With HSE06 hybrid DFT, we obtain for the Ag_{Hf} defect in baddeleyite-type hafnium(IV) oxide (charge +2, spin 1/2, about C1 symmetry, nucleus: O with 1 Ag at 2.02 Å and 2 Hf at 2.16 to 2.22 Å, 2.63 Å from the atom with the most spin) a ¹⁷O HFC principal value Aii (lowest in magnitude) of 0.24 MHz, a ¹⁷O principal hyperfine coupling constant (middle by magnitude) of -0.96 MHz, a ¹⁷O A-tensor eigenvalue of largest magnitude of -21.9 MHz and a core-polarization contribution to the ¹⁷O isotropic hyperfine coupling constant of 6.13 MHz.